According to PBEsol+DMFT, NiCu2 in P-3m1 has a maximum PM-phase persistent d-shell moment of 0.201 μ_B, a largest unscreened (instantaneous) d-shell local moment of 1.002 μ_B and a m*/m_band of 1.759.

According to DFT (PBEsol), TiMo3B4 in Pmm2 has a volume of 10 A^3/atom.

At the rMS-RPBEl level, ordered Ba0.5Sr0.5Al0.5Ga1.5O4 in P3 shows an average electron effective mass of 0.38 m_0.

According to DFT (PBEsol), Ba2Sr2InGa3Al4 in I4mm (+4.5% shear strain between [110] and [001]) has a lowest optical-branch frequency at the BZ center (negative for an imaginary mode) of 63.23 1/cm.

According to DFT (PBEsol), Sc2CoAg in P4/mmm (remark: doubtful) has a total magnetic moment per atom of 0.1 Bohr magnetons per atom.

According to hybrid DFT (HSE06), BeCdSi2As4 in I-4 (uniaxially strained by -2.25% along [001], zero transverse strain) has a calculated E_gap of 1.8 eV.

At the MGGAC level, Ti3S4Se2 in P3m1 shows a near-Fermi-level density of states (DOS, window half-width ≈ 0.2 eV) of 0.111 states/eV per atom.

According to MACE-MPA-0 (machine-learned potential), KCuS in Cmcm has a volume of 22 A^3/atom.

According to DFT (PBEsol), Ir4Co in R-3m has a compression modulus of 349 GPa.

At the vdW-DF-C09 level, RhRu2Al3 in P4/mmm shows a volume of 13 A^3/atom.

At the DFT (PBEsol) level, Mg6TiO8 in Fm-3m (uniaxial [001] strain of -1.5%) shows a volume of 10 A^3/atom.

At the TM level, Y4Te3Se3S in C2 shows a volume of 29 A^3/atom.

According to SCAN+rVV10, HfSnSe2Te2 in P-3m1 has a calculated E_gap of 0.0 eV.

At the r²SCAN+D3(BJ) level, Y2H2TeSe3 in Pm shows an enthalpy of formation of -1.2 eV atom⁻¹.

According to DFT (r2SCAN), AuCu2Sn in I-4m2 has a bulk resistivity at room temperature of 12 μΩ cm.

According to DFT (PBEsol), ordered Sc0.8Al0.2N in Immm has a density ρ of 4.323 g/cm³, a mean distance to the closest neighbouring atom of 2.168 Å, a lattice constant a of 3.100 Å, a length of lattice vector b of 4.433 Å, a c lattice constant of 15.48 Å and an average Al-site bond length (6 nearest neighbors) of 2.147 Å.